First-principles data

* α-cristobalite SiO2(101) with 2.4 OSiMe3 and 2.4 OH per nm², O atom (in a molecule with no bond to the surface; bonded to H and O; donating an H bond to O; one of 2 alike) of intact adsorbed H2O2, coverage 0.61 per nm²: r2SCAN ΔSCF on r2SCAN+rVV10 geometries (remark: its lab check passed, but had no case like this; one of several forms of this termination; at best metastable, as a reacted form is lower) initial-state contribution to the O 1s core-level shift relative to the substrate peak 0.92 eV